DFT results

Within DFT-PBE, trigonal AuCuSn2 [P3m1] is found to have a theoretical band gap of 0.00 eV.
Within SCC-DFTB (tight binding), cubic C [Fd-3m] (biaxially strained by +0.5% in the (001) plane) is found to have a theoretical smallest direct gap of 6.715 eV. Experiment gives unstrained C (diamond, Fd-3m) a smallest direct gap of 7.3 eV (298 K).
rhombohedral ZnSiN2 [R3m] was studied in PET-MAD-S 1.6 (machine-learned potential), where its elastic constant C44 equals 82.27 GPa, its Poisson's ratio (Hill average) equals 0.275, its longitudinal speed of sound in a polycrystal equals 8.102 km/s, its transverse speed of sound in a polycrystal equals 4.516 km/s and its elastic Debye temperature equals 685.0 K.
rhombohedral Li8HfO6 [R-3] (pressure: 9 GPa) was studied in DFT-PBEsol, where its lattice constant a equals 5.303 Å, its lattice constant c equals 14.98 Å, its density equals 4.505 g/cm³ and its mean distance to the nearest neighbour equals 1.875 Å.
monoclinic ZrTiCl8 [P2] (biaxially strained by +0.5% in the (001) plane) was studied in PBE+D3(BJ) (remark: doubtful), where its hole mass (harmonic mean over directions) equals 2.013 m_e.
Within DFT-HSE06, tetragonal rutile SnO2 is found to have a theoretical band gap of 2.37 eV. Experimentally, SnO2 (P42/mnm) has a band gap of 3.5 eV (approximate).
Be5ZnO6 [Cm] was studied in SevenNet-0+D3(BJ) (machine-learned potential), where its lowest optical phonon at the zone centre (negative if imaginary) equals 129.9 cm⁻¹.
monoclinic Sn3GeSi8 [Cm] (uniaxial strain ∥ [010]: +2%) was studied in DFT-PBEsol, where its volume equals 23.7 Å³/atom.
Within PBEsol+D3(BJ), hexagonal BaAlGa [P-6m2] is found to have a lowest optical phonon at the zone centre (negative if imaginary) of 89.59 cm⁻¹.
trigonal Sc3C2Br [P-3m1] was studied in DFT-r2SCAN, where its lowest optical phonon at the zone centre (negative if imaginary) equals 82.11 cm⁻¹.
A 2D sheet of Sn3S2Se4 was studied in DFT-PBE, where its theoretical band gap equals 0.88 eV.
monoclinic Al4Te2SeS [Pm] was studied in DFT (LDA), where its theoretical band gap equals 1.37 eV.